When NaLa2TlSe3S (Pm) is calculated with DFT-PBEsol, the average distance d_avg from Se to the 6 nearest atoms is 3.079 Å and the average distance d_avg from S to the 6 nearest atoms is 3.064 Å. When NaSbSeS (P2/m) is calculated with DFT-HSE06, the average distance d_avg from Se to the 6 nearest atoms is 2.895 Å and the average distance d_avg from S to the 6 nearest atoms is 2.900 Å. When PbSn5Se2S4 (C2) is calculated with DFT-PBEsol, the average distance d_avg from Se to the 6 nearest atoms is 2.959 Å and the average distance d_avg from S to the 6 nearest atoms is 2.900 Å. We ran DFT-HSE06 on Mg6STeSe4 (C2/m) and found that its average distance d_avg from Se to the 6 nearest atoms is 2.742 Å and its average distance d_avg from Te to the 6 nearest atoms is 2.865 Å. We ran DFT-HSE06 on Ca3Bi3As2PSe3 (Cm) and found that its average distance d_avg from Se to the 6 nearest atoms is 3.035 Å. When Ti5Se3S (Cm) is calculated with DFT-r2SCAN, the average distance d_avg from Se to the 6 nearest atoms is 2.618 Å and the average distance d_avg from S to the 6 nearest atoms is 2.502 Å. When Sn5CdTe5Se (Cm) is calculated with DFT-r2SCAN, the average distance d_avg from Se to the 6 nearest atoms is 3.058 Å and the average distance d_avg from Te to the 6 nearest atoms is 3.187 Å. We ran DFT-HSE06 on Pb6S2TeSe3 (C2) and found that its average distance d_avg from Se to the 6 nearest atoms is 3.089 Å and its average distance d_avg from Te to the 6 nearest atoms is 3.186 Å. When Li2MgZrSe3S (Pm) is calculated with DFT-PBEsol, the average distance d_avg from Se to the 6 nearest atoms is 2.705 Å and the average distance d_avg from S to the 6 nearest atoms is 2.626 Å. When Ba5Se2S2Te (Cm) is calculated with DFT-HSE06, the average distance d_avg from Se to the 6 nearest atoms is 3.322 Å and the average distance d_avg from S to the 6 nearest atoms is 3.268 Å. We ran DFT-r2SCAN on Ba6Se5 (C2/m) and found that its average distance d_avg from Se to the 6 nearest atoms is 3.318 Å.